PBEsol predicts that CdHg4S5 (I-4m2) has a bulk modulus of 60 GPa.
HSE06 predicts that HfInNaF6 (P312) has a calculated E_gap of 5.30 eV.